DFT results

crystal  case  functional  remark  result
reaction Cu(hfac)(vtms)* → Cu(CF3C(O)CC(CF3)O)(vtms)* + H* on Al-terminated θ-CuAl2(001) precovered with 5.5 CH3 per nm²  1.83 nm² cell, hfac: hexafluoroacetylacetonate, vtms: vinyltrimethylsilane, SiC5H12  rev-vdW-DF2  this method missed its lab check on clean surfaces' barriers; the surface itself rearranges; the layer rearranges into a higher form than its reference, and a lower one may exist  transition-state level on the energy profile, with the gas-phase reactant as zero -0.06 eV; transition-state energy relative to that on the clean surface, both referenced to the gas phase 1.61 eV
C₂H₆(ads) → 2 CH₃(ads) on Rh(211)  -  RPBE//rev-vdW-DF2  -  transition-state level on the energy profile, with the gas-phase reactant as zero 1.83 eV